{"compound": "Ni6GaAl", "space_group": "P4/mmm, no. 123", "method": "r2SCAN", "number of electrons in occupied 3d states per Ni atom": 8.8, "DOS-weighted average of E − E_F over occupied Ni 3d states [eV]": -2.03, "number of electrons in occupied 4s states per Ga atom": 1.3, "DOS-weighted average of E − E_F over occupied Ga 4s states [eV]": -7.37, "number of electrons in occupied 4p states per Ga atom": 2.5, "DOS-weighted average of E − E_F over occupied Ga 4p states [eV]": -4.39}
{"compound": "VNi8", "space_group": "I4/mmm, no. 139", "method": "r2SCAN", "compression modulus [GPa]": 226}
{"compound": "ScPdGa2", "space_group": "Cmcm", "method": "r2SCAN", "ρλ along the worst axis [×10⁻¹⁶ Ω m²]": 17.5}
{"compound": "K2CuIn3Se6", "space_group": "C2/c, no. 15", "method": "r2SCAN+rVV10", "d_NN(Cu–Se) [Å]": 2.41, "d_NN(In–Se) [Å]": 2.58, "d_NN(K–Se) [Å]": 3.27}
{"compound": "YAgGa2Al", "space_group": "I-4m2, no. 119", "method": "r2SCAN", "mean Bader atomic volume of yttrium [Å³]": 16.9, "mean Bader atomic volume of silver [Å³]": 21.7, "mean Bader atomic volume of gallium [Å³]": 22.5, "mean Bader atomic volume of aluminum [Å³]": 11.2}
{"compound": "ScAu5", "space_group": "C2/m, no. 12", "method": "r2SCAN", "bare Drude plasma energy [eV]": 5.13, "minimum unscreened ħω_p over polarizations [eV]": 4.87, "lowest plasmon energy ħω_pl [eV]": 10.46, "Q_LSP (−ε′/ε″) at 633 nm": 0.26, "solar absorptance of an opaque sample [%]": 38, "visible light transmission (VLT) through a 10 nm film [%]": 35}
{"compound": "La2Pt4InGe3", "space_group": "P-4m2", "method": "r2SCAN", "real part ε_1 of the complex permittivity for 633 nm light": -1.3, "imaginary part of the dielectric constant at a wavelength of 633 nm": 11}
{"compound": "BaPt6Sb4", "space_group": "I-42m, no. 121", "system": "121Sb Mössbauer resonance", "method": "r2SCAN", "isomer shift (IS) at the Sb site relative to InSb [mm/s]": 0.55, "Mössbauer quadrupole coupling of antimony [mm/s]": 5.37, "main component V_zz of the EFG tensor at Sb [×10²¹ V/m²]": -12.2, "antimony electric field gradient (EFG) asymmetry parameter": 0.65}